trigonal CaAl₂Si₂ (#164) was studied in GGA-PBEsol, where its density of electronic states g(E) within roughly 0.2 eV on either side of the Fermi level equals 0.144 states/eV per atom.
rock-salt yttrium monoselenide (at 1 GPa) was studied in PW91, where its density of electronic states g(E) within roughly 0.2 eV on either side of the Fermi level equals 0.512 states/eV per atom and its average electron speed at the Fermi level equals 8.223 10⁵ m/s.
trigonal AuNiPdSn (#156) (-2.4% (11-20) biaxial strain) was studied in r²SCAN, where its density of electronic states g(E) within roughly 0.2 eV on either side of the Fermi level equals 0.470 states/eV per atom and its average electron speed at the Fermi level equals 5.120 10⁵ m/s.
rhombohedral HfTaCSi (#160) was studied in GGA-PBE, where its density of electronic states g(E) within roughly 0.2 eV on either side of the Fermi level equals 0.615 states/eV per atom and its average electron speed at the Fermi level equals 4.187 10⁵ m/s.
Within WC, tetragonal KFe₂BiAs (#107) (+0.75% (100) biaxial strain) is found to have a density of electronic states g(E) within roughly 0.2 eV on either side of the Fermi level of 0.468 states/eV per atom, a spin polarisation in the vicinity of the Fermi level of 9.90 %, a largest local magnetic moment (spin contribution) of 2.092 Bohr magnetons, a strain energy per atom of -0.101 meV atom⁻¹ and an average of the two in-plane principal stresses (tension taken as positive) of -0.051 GPa.
Within LAK, ScFe2BiO6 (R3) is found to have a density of electronic states g(E) within roughly 0.2 eV on either side of the Fermi level of 0.429 states/eV per atom, a spin polarisation in the vicinity of the Fermi level of -100 % and a largest local magnetic moment (spin contribution) of 4.010 Bohr magnetons.
Within PBE+D3(BJ), tetragonal Ti₂CS₂ (#139) ((001) in-plane biaxial strain of +1%, no out-of-plane cell relaxation) (remark: doubtful) is found to have a density of electronic states g(E) within roughly 0.2 eV on either side of the Fermi level of 0.268 states/eV per atom.
Within revTPSS, rhombohedral TaBGe₂ (#160) (lattice parameters set to VBGe₂ values) is found to have a density of electronic states g(E) within roughly 0.2 eV on either side of the Fermi level of 0.478 states/eV per atom and an average electron speed at the Fermi level of 5.752 10⁵ m/s.
W3Nb3PtAg (Pmmm) was studied in LDA, where its density of electronic states g(E) within roughly 0.2 eV on either side of the Fermi level equals 0.956 states/eV per atom.
orthorhombic Ru₃Ni (#47) (-1% (001) biaxial strain) was studied in GGA-PBEsol, where its density of electronic states g(E) within roughly 0.2 eV on either side of the Fermi level equals 1.210 states/eV per atom, its average electron speed at the Fermi level equals 3.786 10⁵ m/s, its strain energy per atom equals 5.468 meV atom⁻¹ and its average of the two in-plane principal stresses (tension taken as positive) equals -6.414 GPa.
monoclinic ordered NbS₁.₅Se₀.₅ (#6) was studied in vdW-DF2, where its density of electronic states g(E) within roughly 0.2 eV on either side of the Fermi level equals 0.913 states/eV per atom.
orthorhombic AlCoPtNi (#47) (+2% [001] uniaxial strain, lateral dimensions fixed) was studied in LDA, where its density of electronic states g(E) within roughly 0.2 eV on either side of the Fermi level equals 1.125 states/eV per atom, its average electron speed at the Fermi level equals 2.247 10⁵ m/s, its spin polarisation in the vicinity of the Fermi level equals -53.90 % and its largest local magnetic moment (spin contribution) equals 1.173 Bohr magnetons.
tetragonal HfNi₂Si₂ (#139) ((001) in-plane biaxial strain of +2.4%, no out-of-plane cell relaxation) was studied in PBE+SOC, where its density of electronic states g(E) within roughly 0.2 eV on either side of the Fermi level equals 0.527 states/eV per atom.
trigonal Al₄N₃P (#156) was studied in GGA-PBE, where its density of electronic states g(E) within roughly 0.2 eV on either side of the Fermi level equals 0.057 states/eV per atom.
Within GGA-PBEsol, rhombohedral Bi₂RuFeO₆ (#146) is found to have a density of electronic states g(E) within roughly 0.2 eV on either side of the Fermi level of 0.645 states/eV per atom, a spin polarisation in the vicinity of the Fermi level of -6.21 % and a largest local magnetic moment (spin contribution) of 3.628 Bohr magnetons.
Within PW91, Ru2Pt (P-3m1) is found to have a density of electronic states g(E) within roughly 0.2 eV on either side of the Fermi level of 1.058 states/eV per atom and an average electron speed at the Fermi level of 5.136 10⁵ m/s.
Within LDA, HfTi2Si3 (Cmmm) (at 12 GPa) (remark: doubtful) is found to have a density of electronic states g(E) within roughly 0.2 eV on either side of the Fermi level of 0.455 states/eV per atom.
Within rev-vdW-DF2, cubic LuMg₃ (#221) is found to have a density of electronic states g(E) within roughly 0.2 eV on either side of the Fermi level of 0.796 states/eV per atom, an average electron speed at the Fermi level of 5.247 10⁵ m/s, a Voigt–Reuss–Hill shear modulus of 14.34 GPa, an aggregate Young's modulus Y (VRH) of 38.47 GPa, a C11 of 42.98 GPa and a C12 of 39.12 GPa.
Within r²SCAN, AuGaSSe (P3m1) is found to have a density of electronic states g(E) within roughly 0.2 eV on either side of the Fermi level of 0.175 states/eV per atom and an average electron speed at the Fermi level of 3.094 10⁵ m/s.
Within GGA-PBEsol, cubic LiRh₂As (#225) (at 6 GPa) is found to have a density of electronic states g(E) within roughly 0.2 eV on either side of the Fermi level of 0.518 states/eV per atom and an average electron speed at the Fermi level of 3.047 10⁵ m/s.
Within GGA-PBEsol, MnP-type NiSi (Pnma) (-1% uniaxial strain along [010]) is found to have a density of electronic states g(E) within roughly 0.2 eV on either side of the Fermi level of 0.247 states/eV per atom, a strain energy per atom of 0.395 meV atom⁻¹ and a σ (uniaxial, tension positive) of -1.201 GPa.
Within GGA-PBE, tetragonal TaWC₂ (#123) ((001) in-plane biaxial strain of +2.4%, no out-of-plane cell relaxation) is found to have a density of electronic states g(E) within roughly 0.2 eV on either side of the Fermi level of 0.413 states/eV per atom, an average electron speed at the Fermi level of 8.242 10⁵ m/s and an average of the two in-plane principal stresses (tension taken as positive) of 18.88 GPa.
tetragonal Co₂ZrSi₂ (#139) (shear strain of +2.25% between the [100] and [001] directions) was studied in GGA-PBE, where its density of electronic states g(E) within roughly 0.2 eV on either side of the Fermi level equals 0.525 states/eV per atom, its strain energy per atom equals 2.507 meV atom⁻¹ and its shear stress τ equals 2.632 GPa.
fcc elemental silver was studied in GGA-PBE, where its density of electronic states g(E) within roughly 0.2 eV on either side of the Fermi level equals 0.262 states/eV per atom and its average electron speed at the Fermi level equals 14.22 10⁵ m/s.
TiTa (Cmmm) (-2.4% uniaxial strain along [100]) was studied in GGA-PBEsol, where its density of electronic states g(E) within roughly 0.2 eV on either side of the Fermi level equals 1.767 states/eV per atom and its average electron speed at the Fermi level equals 3.530 10⁵ m/s.
tetragonal SnCdSeTe (#123) was studied in AM05, where its density of electronic states g(E) within roughly 0.2 eV on either side of the Fermi level equals 0.225 states/eV per atom and its average electron speed at the Fermi level equals 6.727 10⁵ m/s.
Within GGA-PBE, trigonal platinum ditelluride (PtTe₂) (#164) (-1% (10-10) biaxial strain) is found to have a density of electronic states g(E) within roughly 0.2 eV on either side of the Fermi level of 0.415 states/eV per atom, an average electron speed at the Fermi level of 5.388 10⁵ m/s, a strain energy per atom of 1.526 meV atom⁻¹ and an average of the two in-plane principal stresses (tension taken as positive) of -0.917 GPa.
Within r²SCAN, trigonal In₃Te₂S (#164) ((0001) in-plane biaxial strain of +1.5%, no out-of-plane cell relaxation) is found to have a density of electronic states g(E) within roughly 0.2 eV on either side of the Fermi level of 0.429 states/eV per atom, a strain energy per atom of 4.185 meV atom⁻¹ and an average of the two in-plane principal stresses (tension taken as positive) of 1.570 GPa.
AlB2-type yttrium diboride (#191) was studied in GGA-PBE, where its density of electronic states g(E) within roughly 0.2 eV on either side of the Fermi level equals 0.321 states/eV per atom, its average electron speed at the Fermi level equals 6.043 10⁵ m/s, its Voigt–Reuss–Hill shear modulus equals 152.1 GPa, its aggregate Young's modulus Y (VRH) equals 349.1 GPa, its C11 equals 362.9 GPa and its C12 equals 50.67 GPa.
WMoCo3Ru3 (P-6m2) (at 10 GPa) was studied in LAK, where its density of electronic states g(E) within roughly 0.2 eV on either side of the Fermi level equals 0.589 states/eV per atom.
Within GGA-PBE, tetragonal ordered LiTa₀.₅Nb₀.₅S₃ (#83) (at 6 GPa) is found to have a density of electronic states g(E) within roughly 0.2 eV on either side of the Fermi level of 0.196 states/eV per atom.
Within LDA, rhombohedral Fe₂Co₂Ni (#160) (+1.5% [11-20] uniaxial strain, lateral dimensions fixed) is found to have a density of electronic states g(E) within roughly 0.2 eV on either side of the Fermi level of 1.205 states/eV per atom, a spin polarisation in the vicinity of the Fermi level of -31.43 % and a largest local magnetic moment (spin contribution) of 2.390 Bohr magnetons.